α-cristobalite SiO2(101) with 4.9 single silanols per nm², C atom (in C6H18N3Sn; bonded to 3 H and N; one of 6 alike) of the adsorbed product of the step O-H* + Sn(NMe2)4 → O-Sn(NMe2)3* + HNMe2, coverage 0.61 per nm²
functional: PBEsol ΔSCF on r2SCAN+rVV10 geometries
remark: its lab check passed, but had no case like this; the product may have lower forms
C 1s binding energy (referenced to the vacuum level of the adsorbate-free surface, calibrated to one measured line): 291.33 eV

bare Ru(0001) slab, C atom (bonded to 3 H and O) of intact adsorbed SiMe3(OMe), coverage 0.99 × 10¹⁴ cm⁻²
functional: PBEsol ΔSCF on r2SCAN+rVV10 geometries
remark: its lab check passed, but had no case like this
E_B(C 1s) (E_F = 0, calibrated to one experimental line): 285.94 eV

gaseous benzaldehyde, C atom (bonded to H, O and C), isolated molecule
functional: r2SCAN ΔSCF on r2SCAN+rVV10 geometries
vacuum-referenced C 1s core-level binding energy calibrated against one experimental peak: 293.03 eV
shift in C 1s core ionisation energy relative to carbon attached to 4 H in CH4 gas: 2.19 eV
C 1s binding-energy shift excluding final-state relaxation, relative to C coordinated to 4 H in gaseous CH4: 3.05 eV
C 1s final-state shift (screening part only) vs. C bonded to 4 H in CH4(g): -0.86 eV

gaseous bis(tert-butyl)tellurium (Te(tBu)2), C atom (bonded to 3 C and Te; one of 2 alike), free molecule
functional: RPBE ΔSCF on r2SCAN+rVV10 geometries
remark: its lab check passed, but lacked some of these elements
vacuum-referenced C 1s core-level binding energy calibrated against one experimental peak: 290.44 eV
shift in C 1s core ionisation energy relative to carbon attached to 4 H in CH4 gas: -0.40 eV

bare NiAl (110) substrate, C atom (bonded to 3 H and C; one of 2 alike) of intact adsorbed acetone, coverage 1.08 × 10¹⁴ cm⁻²
functional: PBEsol ΔSCF on r2SCAN+rVV10 geometries
remark: its lab check passed, but had no case like this
E_B(C 1s) (E_F = 0, calibrated to one experimental line): 284.25 eV

bare W(110), C atom (bonded to 3 C and Ru; one of 3 alike) of intact adsorbed (2,4-dimethylpentadienyl)(ethylcyclopentadienyl)ruthenium, coverage 0.88 per nm²
functional: RPBE ΔSCF on r2SCAN+rVV10 geometries
remark: its lab check passed, but had no case like this; partly dissociated, with a bond stretched by over 18%
E_B(C 1s) (E_F = 0, calibrated to one experimental line): 284.93 eV

OH- and H-passivated Si(100)-2×1 (one of each per dimer, OH lining one side of the row and H the other), C atom (in C4H8O; bonded to H, O and C, and to Si of the surface) of reacted butanal (inserted into a surface Si-Si bond), coverage 0.85 × 10¹⁴ cm⁻²
functional: r2SCAN ΔSCF on r2SCAN+rVV10 geometries
remark: other products may be lower
C 1s binding energy (referenced to the vacuum level of the adsorbate-free surface, calibrated to one measured line): 290.00 eV

gaseous 1-isopropylcyclopentadiene (iPrCpH), C atom (bonded to H and 3 C), free molecule
functional: r2SCAN ΔSCF on r2SCAN+rVV10 geometries
vacuum-referenced C 1s core-level binding energy calibrated against one experimental peak: 290.68 eV
shift in C 1s core ionisation energy relative to carbon attached to 4 H in CH4 gas: -0.16 eV
C 1s binding-energy shift excluding final-state relaxation, relative to C coordinated to 4 H in gaseous CH4: 0.91 eV
C 1s final-state shift (screening part only) vs. C bonded to 4 H in CH4(g): -1.07 eV

bare TiN (100) substrate, C atom (bonded to 3 H and O) of intact adsorbed SiMe3(OMe), coverage 0.86 × 10¹⁴ cm⁻²
functional: PBEsol ΔSCF on r2SCAN+rVV10 geometries
remark: its lab check passed, but had no case like this; the hole is probably overscreened in this small cell
E_B(C 1s) (E_F = 0, calibrated to one experimental line): 287.53 eV

clean NiSi(010) slab (Miller indices referred to the Pnma cell with b shortest), C atom (in CH3; bonded to 3 H, and to Si of the surface) of reacted AlMe3 (split into C2H6Al (on Ni and Si) and CH3 (on Si)), coverage 0.89 × 10¹⁴ cm⁻²
functional: RPBE ΔSCF on r2SCAN+rVV10 geometries
remark: its lab check passed, but had no case like this; the thin slab distorts; the surface is metastable, as it has a lower form; other products may be lower
E_B(C 1s) (E_F = 0, calibrated to one experimental line): 283.59 eV

bare Mo(110), C atom (in C2H5; bonded to 3 H and C, and to Mo of the surface; one of 2 alike) of the adsorbed product of the step ZnEt* → Zn* + Et* (earlier: ZnEt2 dissociates at its bond to Et), coverage 0.89 per nm²
functional: r2SCAN ΔSCF on r2SCAN+rVV10 geometries
remark: its lab check passed, but had no case like this; the product may have lower forms
E_B(C 1s) (E_F = 0, calibrated to one experimental line): 285.13 eV

hydroxyl-terminated α-Al2O3(0001) at a bridging OH coverage of 15.3 nm⁻², C atom (in C2H5Al; bonded to 3 H and C) of the adsorbed product of the step O-H* + O-AlEt2* → (O)2AlEt* + C2H6 (earlier: AlEt3 monomer binds at O-H and loses Et as C2H6), coverage 0.73 × 10¹⁴ cm⁻²
functional: HSE06 ΔSCF on r2SCAN+rVV10 geometries
remark: its lab check passed, but had no case like this; the product may have lower forms
C 1s binding energy (referenced to the vacuum level of the adsorbate-free surface, calibrated to one measured line): 289.29 eV